LAK on r2SCAN geometries run on amorphous InGaZnO4 of low density (5.24 g/cm³), O atom (bonded to 2 In, 1 Ga and 1 Zn; 3.83 Å from the defect) at an O vacancy (charge +2; the missing O was bonded to 1 In, 1 Ga and 1 Zn; nearest metals In at 2.6 Å, Zn at 2.9 Å and Zn at 3.4 Å) (remark: such values missed their lab check; a learned potential made the glass; includes a lasting rearrangement of the glass) finished: C_Q (e²qQ/h) of ¹⁷O = 5.13 MHz
HSE06 on r2SCAN geometries run on amorphous 4:2:3 indium-gallium-zinc oxide, O atom (bonded to 1 In and 1 Ga; 3.89 Å from the defect) at an O vacancy (charge +2; the missing O was bonded to 2 In and 2 Ga; nearest metals Ga at 2.3 Å, In at 2.3 Å, Ga at 2.6 Å, In at 2.6 Å and In at 3.4 Å) (remark: such values missed their lab check; a learned potential made the glass; the sign means little, as η is near 1) finished: C_Q (e²qQ/h) of ¹⁷O = -5.60 MHz